## In2Ga4Te5Se, neutral Se-on-Te antisite (site 5 of 5) in a sheet, 36-atom cell
EV93 results
remark: doubtful
ionization potential: 4.8 eV

## MoCs$_2$OF$_5$ (I4mm, #107), (100) facet, slab thickness = 12.9 Å
HSEsol results
ionization potential: 5.8 eV

## FrLuS2, (11-20) film, about 8 Å thick (on the ordered crystal's own axes), with Cs for the outermost Fr
DFT-HSE06 results
ionization potential: 4.8 eV

## PBr5 (Pbcm), (010) surface, 8.8 Å film
DFT-r2SCAN results
ionization potential: 6.4 eV

## ordered In$_{0.5}$Ga$_{0.5}$Sb (Pmc2$_1$, #26), (110) facet, slab thickness = 7.7 Å
DFT-HSE06 results
ionization potential: 4.9 eV

## Be2ZnTe3 (Cc), (010) surface, 18.3 Å film
DFT-r2SCAN results
ionization potential: 5.4 eV

## Ca2HgI4 (R-3m), sheet, 1 layer
HISS+SOC results
ionization potential: 6.6 eV

## In$_2$ScN$_3$ (P3m1, #156), (11$\bar{2}$0) facet, slab thickness = 7.0 Å
DFT-PBEsol results
ionization potential: 4.7 eV

## ZnP$_2$ (Pna2$_1$, #33), (100) facet, slab thickness = 4.6 Å
WC results
ionization potential: 5.0 eV

## TiHf$_2$S$_4$Se$_2$ (C2/m, #12), sheet, 1-layer slab
r2SCAN+D3(BJ) results
ionization potential: 6.1 eV

## SnGeO4 (C2/m), (001) surface, 7.4 Å film
DFT (LDA) results
ionization potential: 8.3 eV

## ZnHg$_2$Cd$_2$S$_5$ (I$\bar{4}$m2, #119), (100) facet, slab thickness = 4.0 Å
DFT-r2SCAN results
ionization potential: 5.9 eV